Y3Fe2B2N3 in I4/mmm, spins alternating (101) planes
functional: PBEsol
net magnetization: 0.00 μB per atom

CB4Cl6O in R3m
functional: HSE06+D3
remark: doubtful
hole effective mass (harmonic mean over directions): 4.351 m₀